Computed values

formula, symmetry, functional, formation energy from the elements [eV per atom], experimental value
LaCo2Ga, Pmma, DFT-r2SCAN, -0.29, -
α-silver antimony disulfide, C2/c, r2SCAN+rVV10, -0.26, "AgSbS2 (phase not stated): formation enthalpy = -103 kJ/mol, or -0.267 eV/atom (298 K, EMF)"
Sr2Fe2Sn2N, C2/m, DFT-r2SCAN, -0.47, -
CuAsTe, Pnma, DFT-r2SCAN, -0.07, -